Computed values

crystal, case, functional, remark, mean length of the stretching bonds [Å]
"SiO₂(101) (α-cristobalite, 4.9 single silanols/nm²)", "band of the O-H stretch of OH bonded to Si (one mode per cell) at the reacting site after the step O-H* + SiH2I2 → O-SiH2I* + HI, computational cell 1.6 nm² in area", rev-vdW-DF2, the product may have lower forms, 0.971